DFT results

compound	space group	system	functional	remark	result
amorphous Si₃N₄ surface with 4.3 NH₂ nm⁻² and 4.3 NH nm⁻²	-	reaction NH2* + CF3C2H4SH → C3H4F3S* + NH3, 1.16 nm² cell, gas at 10 Pa	transition-state theory on ωB97M-V//r²SCAN+rVV10	r2SCAN+rVV10 missed its lab check on sticking probabilities; its edge-sharing tetrahedra may be unusually reactive; one patch of a glass that a learned potential made; the slab has a lower form	log₁₀ of the net reaction rate per surface site (s⁻¹) at 150 °C, side reactions ignored -5.6; log₁₀ of the net reaction rate per surface site (s⁻¹) at 250 °C, side reactions ignored -4.8; log₁₀ of the net reaction rate per surface site (s⁻¹) at 350 °C, side reactions ignored -4.4; log₁₀ of the net reaction rate per surface site (s⁻¹) at 450 °C, side reactions ignored -4.0
amorphous In-Ga-Zn oxide (In:Ga:Zn = 1:3:6)	-	Zn atom (bonded to 4 O; 3.28 Å from the defect) at interstitial H (charge -1; as H on metal; nearest metals Ga at 1.6 Å, Zn at 2.0 Å, Zn at 2.1 Å, Zn at 3.2 Å and Zn at 3.3 Å)	r2SCAN	such values missed their lab check; a learned potential made the glass; usually not the lowest form at this charge	⁶⁷Zn NMR quadrupolar coupling parameter C_Q 18.7 MHz; EFG asymmetry parameter η 0.37
α-cristobalite SiO₂(101) surface with 4.9 single silanol groups per nm²	-	band of the O-H stretch of hydrogen-bonded OH bonded to Si (one mode per cell) at the reacting site after the step Hf-O-H* + HfCl4 → Hf-O-HfCl3* + HCl (earlier: HfCl4 binds at O-H and loses Cl as HCl, then H2O replaces the grafted group's Cl with OH, releasing HCl (three times)), 1.6 nm² cell	rev-vdW-DF2	such values missed their lab check in r2SCAN+rVV10; the product may have lower forms	harmonic frequency ω 3401 cm^-1
clean ruthenium (0001) surface	-	tricarbonyl(1,3-cyclohexadiene)ruthenium adsorbed on a full inhibitor layer of pyridine (bound by pyridine → pyridine*; 2.5 per nm²), 1.57 nm² cell	optB88-vdW//r²SCAN+rVV10	not checked against measurements; it binds more strongly between the inhibitors	ΔE_ads for the molecularly adsorbed state (negative = stable) -0.78 eV
1L-PtS₂ on polar 1L α-In₂Se₃	-	2×2 on √3×√3 cells, rotated by 30°, the polar layer strained to fit, as the polar layer's dipole switches from away from PtS2 to toward it	HSE06 on r²SCAN+rVV10 geometries	not checked against measurements	change in the mean on-site electrostatic potential of PtS₂ referenced to that of the polar layer 1.341 V
CuAu-ordered Ga₀.₅Al₀.₅As	-	substitutional B impurity at the As site (B_As), an ordered alloy	r2SCAN	-	Bader charge on B for defect charge state q = -1 -1.79 e; Bader charge on B for defect charge state q = -2 -1.83 e
alpha-Ga2O3	R-3c	As on Ga's site, charge +2, no free-carrier scattering, 1e20 defects/cm³, averaged over directions	PBEsol (partly with r²SCAN force constants) + T-matrix and Boltzmann transport	the same calculation in r2SCAN missed its lab check on dopants that give free carriers; the defect's scattering is probably a little low	phonon thermal conductivity at 300 K with mean free paths limited to 20 nm by boundary scattering 5.41 W m⁻¹ K⁻¹; phonon thermal conductivity at 300 K with mean free paths limited to 100 nm by boundary scattering 8.28 W m⁻¹ K⁻¹; phonon thermal conductivity at 300 K with mean free paths limited to 1000 nm by boundary scattering 12.2 W m⁻¹ K⁻¹
(110) slab in vacuum with 16 cation layers cleaved from bulk rock-salt GaN (space group Fm-3m)	-	bare	LDA on r²SCAN+rVV10 geometries	not checked against measurements	surface formation energy (mean of both faces) 0.69 J/m2; energy above the bulk wurtzite phase (P63mc) 940.0 meV per cation; energy of the crystal that it was cut from relative to the bulk wurtzite (P63mc) phase 872.5 meV per cation; unsigned vacuum potential jump ΔV_vac between opposite faces 0.00 eV
orthorhombic (Pca2_1) Hf₀.₅Zr₀.₅O₂(001) ferroelectric capacitor with W(110) electrodes at zero bias	-	8 cation planes thick, ordered alloy, at -1% biaxial strain, bcc W strained to fit the film, abrupt single-domain model, polarization counted from cubic fluorite	r²SCAN+rVV10	not checked against measurements	polarisation perpendicular to the film for its central atomic structure at E = 0, relative to Fm-3m fluorite 60.9 μC/cm²; displacement field D in the middle of the film 61.5 μC/cm²; εzz at the film center (relative to bulk at the same in-plane lattice) -0.2 %; bulk-averaged out-of-plane polar cation–anion offset Δz_bulk 0.30 Å
cubic NiSi₂ (nickel silicide)	Fm-3m	random vacancies on the Si sublattice, 2.9 per 100 lattice sites, or 4% of the Si sites	PBEsol	-	shortest Ni–Ni distance 3.63 Å; d_min(Ni–Si) 2.24 Å; shortest Si–Si distance 2.62 Å
am-InGaZnO₄	-	In atom (neighbours O at 2.10, 2.11, 2.13, 2.16 and 2.35 Å; nearest metal Ga at 3.27 Å; 2.56 Å from the defect) at an O vacancy (charge +2; the missing O was bonded to 3 In and 1 Ga; nearest metals In at 2.2 Å, Ga at 2.4 Å, In at 2.4 Å, In at 2.6 Å and Ga at 3.4 Å)	LAK on r²SCAN geometries	such values missed their lab check, which had only other elements; a learned potential made the glass	¹¹⁵In quadrupolar coupling constant C_Q -139 MHz; EFG asymmetry parameter η 0.22
TiN (100), bare	-	imidazole adsorbed, 1.16 nm² cell	transition-state theory on rev-vdW-DF2//r²SCAN+rVV10	not checked against measurements; its electronic state is in doubt	activation energy for molecular desorption from the Arrhenius equation at 250 °C 0.91 eV; log10 of the molecular desorption rate constant in s⁻¹ at 150 °C 5.8; log10 of the molecular desorption rate constant in s⁻¹ at 250 °C 7.9; log10 of the molecular desorption rate constant in s⁻¹ at 350 °C 9.3; log10 of the molecular desorption rate constant in s⁻¹ at 450 °C 10.3
surface reaction CH₃C(CH₃)N* + O* ⟶ CH₃C(CH₂)N* + OH* on the Mo(321) slab	-	-	harmonic transition-state theory on rev-vdW-DF2	this method missed its lab check on barriers	log10 of the forward rate constant in site⁻¹ s⁻¹ at 200 °C and unit coverages 2.0; log10 of the forward rate constant in site⁻¹ s⁻¹ at 300 °C and unit coverages 3.8; log10 of the forward rate constant in site⁻¹ s⁻¹ at 400 °C and unit coverages 5.1; log10 of the reverse rate constant in s⁻¹ at 300 °C, per site at unit coverages 3.9
TiCr2	Fd-3m	r2SCAN structure	HSE06	-	ρ₀λ figure of merit in the constant-mean-free-path approximation 13.6 ×10⁻¹⁶ Ω m²
gaseous GeCl2(OiPr)	-	name: dichloro(isopropoxo)germanium	binary-encounter-Bethe (BEB) theory on Hartree-Fock orbitals with an ωB97M-V threshold	not checked against measurements	total electron ionization cross section at 70 eV 17.7 Å²; total electron ionization cross section at 100 eV 17.3 Å²; total electron ionization cross section at 200 eV 13.7 Å²; total electron ionization cross section at 500 eV 8.04 Å²; total electron ionization cross section at 1000 eV 4.86 Å²
gas-phase reaction PH2(tBu) → PH3 + Me2C=CH2	-	-	PBE0-D3(BJ)	-	absolute wavenumber of the transition state's imaginary normal mode 947 cm^-1; dTS(C-H), breaking bond 1.283 Å; dTS(P-C), breaking bond 2.736 Å; RTS(P-H) for bond formation 1.774 Å
bare m-ZrO₂(-111) surface	-	surface O atom (bonded to 3 Zr, and to Mo of the adsorbate; 0.9 Å below the adsorbate-free surface's top heavy atom) beside intact adsorbed MoO2Cl2, coverage 0.75 per nm²	PBEsol ΔSCF on r²SCAN+rVV10 geometries	its lab check passed, but had no case like this; at best metastable, as a reacted form is lower	O 1s BE (vs. E_vac of the adsorbate-free surface, one-point calibration to experiment) 534.92 eV; O 1s BE shift from the substrate signal -0.42 eV
isolated He⁰–Mg⁰ atom pair	-	lowest electronic state found, relative to the separate atoms	scalar-relativistic MP2	not checked against measurements	two-body interaction energy at 1.2 Å separation 5.048 eV; two-body interaction energy at 1.3 Å separation 3.612 eV; two-body interaction energy at 1.4 Å separation 2.683 eV; two-body interaction energy at 1.5 Å separation 2.064 eV; two-body interaction energy at 1.6 Å separation 1.634 eV; two-body interaction energy at 1.8 Å separation 1.083 eV
H-passivated 4H-SiC(0001)	-	reaction CH3(g) + H* → CH4(g) (abstraction by a radical) at a surface Si atom, 0.98 nm² cell	transition-state theory on r²SCAN+rVV10	this method missed its lab check on barriers	log10 of the reaction rate per free site in s⁻¹ from the gas at 1 Torr and 1100 °C 4.1; log10 of the reaction rate per free site in s⁻¹ from the gas at 1 Torr and 1350 °C 4.2; log10 of the reaction rate per free site in s⁻¹ from the gas at 1 Torr and 1600 °C 4.4
fluorinated (0001)-oriented alpha-phase Al₂O₃, fluorine areal density 15.3×10¹⁴ cm⁻²	-	ligand transfer F* + SiCl4 → Cl* + SiFCl3, which hands Cl to a top Al atom (originally bonded to 3 O and 3 F; already with 1 Cl in place of as many F), 1.37 nm² cell	r²SCAN+rVV10	-	interatomic Cl-Al distance in the activated complex (bond made by the reaction) 2.24 Å; interatomic Si-F distance in the activated complex (bond made by the reaction) 1.83 Å; silicon-chlorine distance in the transition-state geometry, for the bond that breaks 2.39 Å; fluorine-aluminum distance in the transition-state geometry, for the bond that breaks 1.81 Å; lower bound on the imaginary frequency of the transition state 68 cm^-1
V_N defect in the interface region of Si₃N₄ on Si(001)	-	0.1 Å into the Si from interface 1, total charge +1, reaction: among the atoms of the N vacancy + H2, a step that breaks H-H and forms Si-H and Si-H	HSE06	one path at one site in one model; not checked against measurements	EFS − EIS -1.96 eV
the gas-phase dissociation i-C3F7OCH3 → CF3CF(O)CF3 + CH3	-	parent molecule: heptafluoroisopropyl methyl ether	ωB97M-V//ωB97X-D3(BJ)	not checked against measurements	bond strength (BDE, 0 K) 3.71 eV
isolated He⁰–Be⁰ atom pair	-	lowest electronic state found, spin-unrestricted	scalar-relativistic r²SCAN	-	expectation value of the S² operator with the atoms 0.6 Å apart 2.00; expectation value of the S² operator with the atoms 0.7 Å apart 2.00; expectation value of the S² operator with the atoms 0.8 Å apart 2.00; expectation value of the S² operator with the atoms 0.9 Å apart 2.00; expectation value of the S² operator with the atoms 1 Å apart 0.00; expectation value of the S² operator with the atoms 1.1 Å apart 0.00
HCN adsorbed on Rh(111)	-	-	rev-vdW-DF2	-	change in zero-point vibrational energy (ZPVE) upon adsorption 0.05 eV; net charge of the adsorbed species by Bader analysis -0.48 e; ΔΦ_ads at an area of 1.01 nm² per adsorbate -0.16 eV; maximum harmonic vibrational wavenumber of the adsorbate 2983 cm^-1
gas-phase reaction IrCp(C2H4)2 + NH3 → Ir(NH2)(C2H4)2 + CpH	-	-	ωB97M(2)//PBE0-D3(BJ)	not checked against measurements; the saddle lies below the separated products; the barrier from the reactants' complex may be much higher	ΔH‡ (298 K), one step, relative to separated reactants 163.7 kJ mol⁻¹
near-interface N-Ga3 dangling bond for Al₂O₃ on Al₀.₂₅Ga₀.₇₅N(0001)	-	1.0 Å into the Al0.25Ga0.75N from interface 2, the N face, (000-1), of Al0.25Ga0.75N against Al2O3, total charge 0, reaction: N-H + H′2 → N-H′ + HH′	r²SCAN+rVV10 + transition-state theory with a kT/h prefactor	one path at one site in one model; not checked against measurements	log10 of the ZPE-corrected forward rate constant in s⁻¹ at 125 °C -10.3; log10 of the ZPE-corrected forward rate constant in s⁻¹ at 400 °C -0.6; log10 kr (s⁻¹, ZPE-corrected, T = 125 °C) -10.3; log10 kr (s⁻¹, ZPE-corrected, T = 400 °C) -0.6
tetragonal Al₃Ti intermetallic	I4/mmm	Ti_Al–Al_i defect pair, lowest such form found, D022 structure	PBEsol + dilute-defect thermodynamics	not checked against measurements	Arrhenius formation energy at 300 °C at exact stoichiometry 4.09 eV; Arrhenius formation energy at 300 °C in Al-rich material (0.2 at.% excess Al) 5.04 eV; Arrhenius formation energy at 300 °C in Ti-rich material (0.2 at.% excess Ti) 3.13 eV
first transition state in the aqueous cleavage of the Si-C bond of Si(OSiH3)(OH)2-CH3 (a cluster model of a low-k organosilicate) by acid hydrolysis with H3O⁺	-	3 further explicit waters, etchant at 1 mol/L, dissociative path; at this point: Si-C breaks and H transfer	B3LYP-D4/C-PCM	-	interatomic distance r(Si-C) for the bond to the departing group 1.991 Å; imag. freq. (abs. value) 587 cm^-1
NH₃-mediated water attack that cleaves the Si–O bond of Si(CH₃)₃-OSiH₃ (a molecular model of a low-κ organosilicate) in aqueous solution	-	3 further explicit waters, etchant at 1 mol/L, direct path with no adduct	LC-ωPBE-D3(BJ)/SMD//B3LYP-D4	this method missed its lab check; the change with temperature is unreliable	base-10 logarithm of the per-bond Eyring rate in s⁻¹ at 80 °C and an etchant concentration of 1 mol L⁻¹ -2.6
isolated He⁰–Al⁰ atom pair	-	lowest electronic state found, relative to the separate atoms	scalar-relativistic CCSD(T)	not checked against measurements	two-body interaction energy at 0.25 Å separation 429.9 eV; two-body interaction energy at 0.3 Å separation 301.9 eV; two-body interaction energy at 0.35 Å separation 224.7 eV; two-body interaction energy at 0.4 Å separation 174.2 eV; two-body interaction energy at 0.45 Å separation 137.0 eV; two-body interaction energy at 0.5 Å separation 107.9 eV
gaseous aluminium monochloride (AlCl)	-	Al atom (bonded to Cl), isolated molecule	PBEsol ΔSCF on r²SCAN+rVV10 geometries	its lab check passed, but lacked some of these elements	ΔBE(Al 2p3/2) vs. gas-phase AlCl₃ (reference Al bonded to 3 Cl) -0.46 eV
cubic La₆Pd₁₃Zn₄ intermetallic	Im-3m	r2SCAN structure	r2SCAN	-	Sharvin conductance per unit area through the (001) plane 0.265 ×10¹⁵ S/m²; Sharvin conductance per unit area through the (110) plane 0.269 ×10¹⁵ S/m²; Sharvin conductance per unit area through the (111) plane 0.272 ×10¹⁵ S/m²